Within r²SCAN+U, O3-potassium chromite is found to have a formation enthalpy of -2.13 eV per atom.
Within r2SCAN, Pb3WO6 (space group Pc) is found to have a formation enthalpy of -1.72 eV per atom.
Within PBE, D024 HfPt3 (space group P6_3/mmc) (no spin) is found to have a formation enthalpy of -1.07 eV per atom. When HfPt3 (P63/mmc) is measured, the formation enthalpy is -513 kJ/mol (298 K).
Within PBE, the Eu-Ir-Bi compound EuIrBi (space group Pnma) is found to have a formation enthalpy of -0.46 eV per atom.
IrS2 (space group C2/m) was studied in r2SCAN, where its formation enthalpy equals -0.49 eV per atom. When IrS2 (Pnma) is measured, the formation enthalpy is -138 kJ/mol.
Within PBE, Li2BaGeSe4 (space group I-42m) is found to have a formation enthalpy of -1.17 eV per atom.
Within PBE, BeB2O4 (space group I-42d) is found to have a formation enthalpy of -2.36 eV per atom.
Within r2SCAN, the Li-Sc-Zn compound Li3ScZn4 (space group I-42d) is found to have a formation enthalpy of -0.23 eV per atom.
NaVS2 (space group R3m) was studied in r2SCAN, where its formation enthalpy equals -1.31 eV per atom.
the iron gallium molybdenum oxide Fe2GaMoO6 (space group R3) was studied in r²SCAN+U, where its formation enthalpy equals -1.84 eV per atom.
Li2CuPO4 (space group Pmn21) was studied in r2SCAN, where its formation enthalpy equals -2.12 eV per atom.
Within PBE, Na3NbSe4 (space group P-421c) is found to have a formation enthalpy of -0.97 eV per atom.
Within r2SCAN, the lithium manganese palladium germanide LiMnPdGe (space group F-43m) is found to have a formation enthalpy of -0.43 eV per atom.
the scandium magnesium nickel boride Sc3MgNi2B4 (space group Pmmm) was studied in PBE, where its formation enthalpy equals -0.60 eV per atom.
BiZnO2Br (space group P4mm) was studied in optB86b-vdW, where its formation enthalpy equals -1.30 eV per atom.
the Y-Th-Fe compound YThFe4 (space group F-43m) was studied in r2SCAN, where its formation enthalpy equals 0.06 eV per atom.
Within r²SCAN+U, the thallium silver iron fluoride Tl2AgFeF6 (space group P4/m) is found to have a formation enthalpy of -2.08 eV per atom.
Within r2SCAN, ScFe2Ge2 (space group I4/mmm) is found to have a formation enthalpy of -0.39 eV per atom.
the Hf-Al compound Hf2Al3 (space group Fdd2) was studied in r2SCAN, where its formation enthalpy equals -0.48 eV per atom.
Within r2SCAN, the Co-In compound CoIn (space group P6/mmm) is found to have a formation enthalpy of 0.02 eV per atom.
the Pd-Pt-Ag-Cd compound PdPtAg2Cd4 (space group P4/mmm) was studied in r²SCAN+rVV10, where its formation enthalpy equals -0.25 eV per atom.
the Mn-Fe-Pt compound Mn4FePt5 (space group P4/mmm) was studied in r2SCAN, where its formation enthalpy equals -0.67 eV per atom.
Within r2SCAN, NiAs-type cobalt monoselenide is found to have a formation enthalpy of -0.22 eV per atom. Measurements on it find a formation enthalpy of -14.6 kcal/mol (298 K).
the Mg-Zr compound MgZr3 (space group Pm-3m) was studied in r2SCAN, where its formation enthalpy equals 0.04 eV per atom.
Within r²SCAN+rVV10, vanadium(IV) fluoride (VF4) (space group P2_1/c) is found to have a formation enthalpy of -3.13 eV per atom. In the lab, it shows a formation enthalpy of -1404 kJ/mol (298 K).
FeH(OH)F2·H2O (space group Cm) was studied in r²SCAN+rVV10, where its formation enthalpy equals -1.46 eV per atom.
Within PBE, gallium orthovanadate (GaVO4) (space group P-42_1m) (no spin) is found to have a formation enthalpy of -1.98 eV per atom.
Zr2TiSe2S4 (space group P-3m1) was studied in r²SCAN+rVV10, where its formation enthalpy equals -1.62 eV per atom.
CuNbS3 (space group C2/m) was studied in r²SCAN+rVV10, where its formation enthalpy equals -0.85 eV per atom.
ScVCO2 (space group P2_1/m) was studied in r²SCAN+rVV10, where its formation enthalpy equals -2.03 eV per atom.
Within r2SCAN, Ra3AsAt3 (space group Pmmm) is found to have a formation enthalpy of -1.60 eV per atom.
the potassium indium aluminum selenide KInAl2Se4 (space group I422) was studied in r²SCAN+rVV10, where its formation enthalpy equals -1.04 eV per atom.